DFT results

L21 ScAu₂In by r2SCAN+rVV10 -> density of states N(E) averaged over approximately EF ± 0.2 eV 0.432 states/eV per atom, ⟨vF⟩ 7.654 10⁵ m/s
HfZrCN (space group R3m) by RPBE -> density of states N(E) averaged over approximately EF ± 0.2 eV 0.246 states/eV per atom, ⟨vF⟩ 8.384 10⁵ m/s
NbSiC2 (space group R3m), (11-20) surface, 4.8 Å film by GGA-PBE -> density of states N(E) averaged over approximately EF ± 0.2 eV 0.264 states/eV per atom
IrTe₂ (space group C2/m), (110) slab, 9.3 Å film by GGA-PBE -> density of states N(E) averaged over approximately EF ± 0.2 eV 0.550 states/eV per atom
CuSe (space group P4/nmm) by PBE+D3 -> density of states N(E) averaged over approximately EF ± 0.2 eV 0.682 states/eV per atom, ⟨vF⟩ 4.739 10⁵ m/s
Cu3Au-type PdCu₃, (111) slab, 4.2 Å film by GGA-PBE (remark: doubtful) -> density of states N(E) averaged over approximately EF ± 0.2 eV 0.434 states/eV per atom
AgInSe2 (space group P4/nmm) by GGA-PBEsol -> density of states N(E) averaged over approximately EF ± 0.2 eV 0.288 states/eV per atom
Nb₂AsP (space group Imm2) by r²SCAN (remark: doubtful) -> density of states N(E) averaged over approximately EF ± 0.2 eV 0.159 states/eV per atom, ⟨vF⟩ 3.312 10⁵ m/s
epsilon-Cu₃Sn (space group Pmmn), (100) slab, 8.5 Å film by r²SCAN -> density of states N(E) averaged over approximately EF ± 0.2 eV 0.301 states/eV per atom
Li₅Al₄ (space group P3̄m1) by GGA-PBE -> density of states N(E) averaged over approximately EF ± 0.2 eV 0.145 states/eV per atom
HfPdBi (space group I4mm) by r2SCAN+SOC -> density of states N(E) averaged over approximately EF ± 0.2 eV 0.469 states/eV per atom, ⟨vF⟩ 5.240 10⁵ m/s
RuPdZnPb (space group P4mm), (110) slab, 9.1 Å film by GGA-PBEsol -> density of states N(E) averaged over approximately EF ± 0.2 eV 0.571 states/eV per atom
FePtNi₂ (space group P6̄m2), (112̄0) slab, 3.9 Å film by GGA-PBE -> density of states N(E) averaged over approximately EF ± 0.2 eV 1.099 states/eV per atom, electron spin polarization in an energy window around EF -53.15 %, largest atomic spin magnetic moment 2.997 Bohr magnetons
Mg₃Cd (space group Pm3̄m), (111) slab, 12.5 Å film by r²SCAN (remark: doubtful) -> density of states N(E) averaged over approximately EF ± 0.2 eV 0.413 states/eV per atom
ZrSnSe₄ (space group P2/m), sheet, 2 layers by optB88-vdW -> density of states N(E) averaged over approximately EF ± 0.2 eV 0.234 states/eV per atom
Ta₃Ti (space group Fm3̄m), (110) slab, 9.3 Å film by optB88-vdW -> density of states N(E) averaged over approximately EF ± 0.2 eV 1.631 states/eV per atom